DFT results

r2SCAN meta-GGA gives Ba2Zn4GaSn3 (P-4m2) a ΔH_f of -0.45 eV atom⁻¹.
r2SCAN meta-GGA predicts that SrAuZn₂Si (Imm2) has a ΔH_f of -0.43 eV atom⁻¹.
r2SCAN+rVV10 predicts that Pd2IrTe6 (P-31m) has a ΔH_f of -0.35 eV atom⁻¹.
r2SCAN meta-GGA gives Y₅Pd₄Au (P4/mmm) a ΔH_f of -0.89 eV atom⁻¹.